DFT results

Crystal & Space group & Method & Remark & Result \\
\hline
TiZrAl4 & F-43m & PET-OMAD-S (machine-learned potential) & - & shear modulus (VRH average) 83.58 GPa; Hill-averaged Young's modulus 198.4 GPa; elastic modulus C11 223.6 GPa; elastic modulus C12 46.54 GPa; elastic modulus C44 80.43 GPa; Voigt-Reuss-Hill Poisson ratio ν_VRH 0.187 \\
InGa2 & I4/mmm & MACE-MPA-0 (machine-learned potential) & doubtful: it relaxed to a cell whose proportions differ from the given one's by over 8% & shear modulus (VRH average) 5.28 GPa; Hill-averaged Young's modulus 15.24 GPa; elastic modulus C11 53.60 GPa; elastic modulus C12 45.64 GPa; elastic modulus C13 42.92 GPa; elastic modulus C33 45.45 GPa \\